{"compound": "tetragonal LiMn2AlTe4", "space_group": "I-42m", "method": "r2SCAN+rVV10", "volume [Å³/atom]": 29.0}
{"compound": "monoclinic CsKCdO2", "space_group": "C2/c", "method": "DD-r2SCANH with spin-orbit coupling", "excess of the least direct gap over the band gap by DD-r2SCANH [eV]": 0.02}
{"compound": "vacancy-ordered double perovskite Cs2HfBr6", "experimental value": "formation enthalpy -1793 kJ/mol (298 K)", "method": "r2SCAN+rVV10", "energy of formation [eV/atom]": -1.93}
{"compound": "monoclinic TlTeS2", "space_group": "C2/m", "method": "GGA-PBE", "volume [Å³/atom]": 27.3}
{"compound": "monoclinic SrMnOF4", "space_group": "P2_1", "method": "r2SCAN+U", "density [g/cm³]": 4.31, "energy above competing phases [meV/atom]": 34}
{"compound": "cubic Li2Cr3RuO8", "space_group": "P4_332", "method": "r2SCAN+U", "theoretical band gap [eV]": 0.69}
{"compound": "Ag3Cu3Au2S4", "space_group": "R-3m", "method": "r2SCANh", "theoretical least direct gap [eV]": 1.20, "density [g/cm³]": 7.19}
{"compound": "monoclinic Li3Ni4CoO8", "space_group": "C2/m", "method": "r²SCAN", "remark": "the magnetic order is undecided", "largest atomic moment [μB]": 1.59, "magnetisation [T]": 0.17, "size of the spin polarisation at Fermi level [%]": 100, "lead of parallel spins over the best other order [meV per magnetic atom]": -63}